r2SCAN on HSE06 geometries gives substitutional Se in Si (elemental silicon) (charge +1, spin 1/2, about Td symmetry, nucleus: Si with 4 Si at 2.34 to 2.36 Å, 2.34 Å from the atom with the most spin, mean of 12 alike) (remark: the isotropic part lacks core polarization) a Fermi-contact hyperfine coupling a for silicon-29 of 6.05 MHz and an axial component b of the ²⁹Si hyperfine tensor (A∥ = a + 2b) of 0.36 MHz.